Calculated properties

Calculations on Ta migration by the vacancy mechanism in HfC in Fm-3m (on Hf's site, paired with a vacancy of Hf) with PBEsol on r2SCAN geometries (remark: not checked against measurements) yield a binding energy of the solute–vacancy pair (positive values mean binding) of 0.17 eV. With PBEsol on r2SCAN geometries, we obtain for Li diffusion via vacancies in tetragonal Ru2Al3 in I4/mmm (substituting for Ru, as a complex with a vacant Ru site) (remark: not checked against measurements) a binding energy of the solute–vacancy pair (positive values mean binding) of 0.42 eV. With optB86b-vdW on r2SCAN geometries, we obtain for Ge diffusion via vacancies in hexagonal vanadium aluminum carbide in P6_3/mmc (substituting for Al, as a complex with a vacant Al site) (remark: not checked against measurements) a binding energy of the solute–vacancy pair (positive values mean binding) of 0.24 eV. With PBEsol on r2SCAN geometries, we obtain for Pt diffusion via vacancies in hexagonal zirconium diboride in P6/mmm (substituting for Zr, as a complex with a vacant Zr site) (remark: not checked against measurements; may not be converged with the cell's size) a binding energy of the solute–vacancy pair (positive values mean binding) of 0.47 eV. Calculations on K diffusion via vacancies in trigonal tantalum hemicarbide in P-3m1 (substituting for Ta, as a complex with a vacant Ta site) with PBEsol on r2SCAN geometries (remark: not checked against measurements) yield a binding energy of the solute–vacancy pair (positive values mean binding) of 2.86 eV. Calculations on Au diffusion via vacancies in hexagonal molybdenum phosphide in P-6m2 (substituting for Mo, as a complex with a vacant Mo site) with RPBE on r2SCAN geometries (remark: not checked against measurements; a structure wasn't relaxed in its final electronic state) yield a binding energy of the solute–vacancy pair (positive values mean binding) of 0.35 eV. With RPBE on r2SCAN geometries, we obtain for Ag diffusion via vacancies in hexagonal hafnium diboride in P6/mmm (substituting for Hf, as a complex with a vacant Hf site) (remark: not checked against measurements; may not be converged with the cell's size) a binding energy of the solute–vacancy pair (positive values mean binding) of -0.03 eV. With RPBE on r2SCAN geometries, we obtain for Mg diffusion via vacancies in cubic zirconium nitride in Fm-3m (substituting for Zr, as a complex with a vacant Zr site) (remark: not checked against measurements) a binding energy of the solute–vacancy pair (positive values mean binding) of 0.04 eV. Calculations on Pd diffusion via vacancies in cubic OsAl in Pm-3m (substituting for Os, as a complex with a vacant Os site) with PBEsol on r2SCAN geometries (remark: not checked against measurements) yield a binding energy of the solute–vacancy pair (positive values mean binding) of 0.20 eV. With RPBE on r2SCAN geometries, we obtain for vanadium diffusion via vacancies in orthorhombic iridium monosilicide in Pnma (Ir-site species + V_Ir pair, cell setting with b < a < c) (remark: not checked against measurements) a binding energy of the solute–vacancy pair (positive values mean binding) of 0.13 eV. Calculations on Cr migration by the vacancy mechanism in Ni2Si in Pnma (on Ni's site, paired with a vacancy of Ni, axes b < a < c) with PBEsol on r2SCAN geometries (remark: not checked against measurements) yield a binding energy of the solute–vacancy pair (positive values mean binding) of 0.10 eV. With PBEsol on r2SCAN geometries, we obtain for Sc diffusion via vacancies in trigonal ditungsten carbide in P-31m (substituting for W, as a complex with a vacant W site) (remark: not checked against measurements) a binding energy of the solute–vacancy pair (positive values mean binding) of 0.06 eV. Calculations on Li diffusion via vacancies in hexagonal niobium nitride in P-6m2 (substituting for Nb, as a complex with a vacant Nb site) with r²SCAN (remark: not checked against measurements) yield a binding energy of the solute–vacancy pair (positive values mean binding) of 0.55 eV. With r²SCAN, we obtain for Cd diffusion via vacancies in cubic titanium carbide in Fm-3m (substituting for Ti, as a complex with a vacant Ti site) (remark: not checked against measurements) a binding energy of the solute–vacancy pair (positive values mean binding) of 2.74 eV. Calculations on Ge migration by the vacancy mechanism in IrO2 in P42/mnm (on Ir's site, paired with a vacancy of Ir) with RPBE on r2SCAN geometries (remark: not checked against measurements) yield a binding energy of the solute–vacancy pair (positive values mean binding) of 0.00 eV. With RPBE on r2SCAN geometries, we obtain for Pt diffusion via vacancies in cubic ScAl in Pm-3m (substituting for Al, as a complex with a vacant Al site) (remark: not checked against measurements) a binding energy of the solute–vacancy pair (positive values mean binding) of 0.32 eV.